Simulation summary

Calculations on diamond(100) slab with F surface coverage of 11.9 atoms per square nanometre, built from the bare (2×1) surface with symmetric dimers (1.01 nm² supercell) with r2SCAN+rVV10 (remark: r2SCAN+rVV10's magnetism here may be an artefact; this method missed its lab check on level shifts) yield a change in the vacuum level from the unmodified surface, with potentials aligned deep in the slab of 1.29 eV.
With HSE06//r2SCAN+rVV10, we obtain for a rearranged configuration of a-Si3N4 with surface NH2 and NH after Br-for-NH2 substitution at 0.9 nm⁻² (1.16 nm² supercell) (remark: one patch of a glass that a learned potential made) a change in the vacuum level from the unmodified surface, with potentials aligned deep in the slab of 0.36 eV.
With RPBE//r2SCAN+rVV10, we obtain for HF-covered Si(110):H (one H atop each top-layer Si atom, 0.8 adsorbed HF per nm²) (1.25 nm² supercell) (remark: a rebuilt layer, which a real surface needn't reach; r2SCAN+rVV10 missed its lab check on level shifts) a change in the vacuum level from the unmodified surface, with potentials aligned deep in the slab of 0.29 eV.
Calculations on hydroxyl-terminated monoclinic-phase ZrO2(-111) carrying 4.5 bridging OH groups per nm², after 3.0 OH groups per nm² were each replaced by one Cl (1.33 nm² supercell) with rev-vdW-DF2//r2SCAN+rVV10 yield a change in the vacuum level from the unmodified surface, with potentials aligned deep in the slab of 1.01 eV.
With rev-vdW-DF2//r2SCAN+rVV10, we obtain for Ge(100) slab with O surface coverage of 0.8 atoms per square nanometre, built from the bare p(2×2) surface with buckled dimers (1.28 nm² supercell) (remark: a rebuilt layer, which a real surface needn't reach; r2SCAN+rVV10 missed its lab check on level shifts) a change in the vacuum level from the unmodified surface, with potentials aligned deep in the slab of 0.05 eV.
Calculations on anatase TiO2 (001), hydroxylated with 4.7 terminal OH per nm², at a HCl coverage of 6.2 per nm² (1.28 nm² supercell) with HSE06//r2SCAN+rVV10 yield a change in the vacuum level from the unmodified surface, with potentials aligned deep in the slab of 0.13 eV.
Calculations on the surface formed by adsorbing HF on bare InP(110) at an areal density of 2.0 nm⁻² (1.47 nm² supercell) with HSE06//r2SCAN+rVV10 (remark: a rebuilt layer, which a real surface needn't reach; r2SCAN+rVV10 missed its lab check on level shifts) yield a change in the vacuum level from the unmodified surface, with potentials aligned deep in the slab of -0.15 eV.
With HSE06//r2SCAN+rVV10, we obtain for hydroxylated bixbyite Y2O3(111) [3.1 bridging OH nm⁻², 3.1 OH nm⁻² → Cl] (1.94 nm² supercell) a change in the vacuum level from the unmodified surface, with potentials aligned deep in the slab of 1.80 eV.
With r2SCAN+rVV10, we obtain for fluorinated α-Al2O3(0001) (15.3 bridging F/nm²) after adsorption of 0.7 HF/nm² (1.37 nm² supercell) a change in the vacuum level from the unmodified surface, with potentials aligned deep in the slab of 0.44 eV.
Calculations on AlN(10-10), bare before modification, with each of 2.2 N per nm² replaced by 3 Cl (0.93 nm² supercell) with rev-vdW-DF2//r2SCAN+rVV10 yield a change in the vacuum level from the unmodified surface, with potentials aligned deep in the slab of 1.64 eV.
Calculations on a slab of GaN(0001) passivated with NH2 on ¾ of its uppermost Ga atoms and NH3 on the remaining ¼, after one-for-one replacement of NH2 by F to a coverage of 1.0 F/nm² (1.05 nm² supercell) with r2SCAN+rVV10 (remark: the polar slab has an unscreened field) yield a change in the vacuum level from the unmodified surface, with potentials aligned deep in the slab of 0.20 eV.
With rev-vdW-DF2//r2SCAN+rVV10, we obtain for α-quartz SiO2(0001) with an initial geminal silanol density of 9.7 OH nm⁻², following HCl adsorption at 4.2 nm⁻² (1.44 nm² supercell) a change in the vacuum level from the unmodified surface, with potentials aligned deep in the slab of 0.75 eV.
With RPBE//r2SCAN+rVV10, we obtain for a rearranged configuration of the OH-covered amorphous InGaZnO4 surface after exchange of 6.9 OH groups per nm² for Br (1.16 nm² supercell) (remark: a rebuilt layer, which a real surface needn't reach; one patch of a glass that a learned potential made) a change in the vacuum level from the unmodified surface, with potentials aligned deep in the slab of 1.23 eV.
With RPBE//r2SCAN+rVV10, we obtain for hydroxylated bixbyite In2O3(111) [3.4 bridging OH nm⁻², 3.4 OH nm⁻² → Cl] (1.78 nm² supercell) a change in the vacuum level from the unmodified surface, with potentials aligned deep in the slab of 1.66 eV.
Calculations on hydroxylated h-La2O3(0001) (rearranged, surface OH) after OH → F substitution at 2.5 nm⁻² (1.20 nm² supercell) with rev-vdW-DF2//r2SCAN+rVV10 yield a change in the vacuum level from the unmodified surface, with potentials aligned deep in the slab of -0.08 eV.
Calculations on initially clean monoclinic HfO2(-111) with 0.8 × 10¹⁴ O atoms per cm² replaced, each by 2 Cl atoms (1.31 nm² supercell) with rev-vdW-DF2//r2SCAN+rVV10 yield a change in the vacuum level from the unmodified surface, with potentials aligned deep in the slab of 0.31 eV.
Calculations on hydroxylated wurtzite ZnO(0001), with 5.6 bridging OH per nm², after replacing 5.5 OH per nm² by Cl (1.08 nm² cell) with rev-vdW-DF2//r2SCAN+rVV10 (remark: the polar slab has an unscreened field) yield a change in the vacuum level from the unmodified surface, with potentials aligned deep in the slab of 2.93 eV.
With HSE06//r2SCAN+rVV10, we obtain for a MoS2 monolayer with an Cl adatom density of 8.6 nm⁻² (1.40 nm² supercell) (remark: a rebuilt layer, which a real surface needn't reach) a change in the vacuum level from the unmodified surface, with potentials aligned deep in the slab of 1.71 eV.
With r2SCAN+rVV10, we obtain for initially bare (110)-oriented rutile SnO2 after a surface uptake of 1.6 × 10¹⁴ HCl/cm² (1.29 nm² supercell) (remark: sensitive to the slab's thickness) a change in the vacuum level from the unmodified surface, with potentials aligned deep in the slab of -0.03 eV.
With RPBE//r2SCAN+rVV10, we obtain for a rearranged form of bare β-Ga2O3(010), after adsorbing 2.9 HBr per nm² (1.37 nm² cell) a change in the vacuum level from the unmodified surface, with potentials aligned deep in the slab of -0.04 eV.
With r2SCAN+rVV10, we obtain for bare GaAs(110) following chlorine adsorption, 17.7 × 10¹⁴ cm⁻² Cl added (1.35 nm² supercell) (remark: a rebuilt layer, which a real surface needn't reach; this method missed its lab check on level shifts) a change in the vacuum level from the unmodified surface, with potentials aligned deep in the slab of 1.26 eV.